DFT results

Calculations on MgAu₃B (Pm-3m, No. 221) with LDA yield a density of states within about 0.2 eV of the Fermi level of 0.298 states/eV per atom, an elastic constant C11 of 258.7 GPa, an elastic constant C12 of 84.86 GPa and an elastic constant C44 of -6.85 GPa.